formula & space group & method & arithmetic mean of the Voigt and Reuss shear moduli [GPa] & modulus of elasticity (Hill average) [GPa] & largest normal-mode wavenumber at the simulation cell's Brillouin-zone center [cm-1] & E$_{mix}$ (ref. KTlSe$_{2}$ and CsTlSe$_{2}$, both I4/mcm) [meV per atom] & Poisson's ratio ν$_{H}$ in the Hill approximation & v$_{L}$ (polycrystal) [km s⁻¹] \\
\hline
CsKTl$_{2}$Se$_{4}$ & I422 & PET-MAD-S 1.6 (machine-learned potential) & 11.89 & 29.99 & 194.0 & 12.77 & 0.261 & 2.538 \\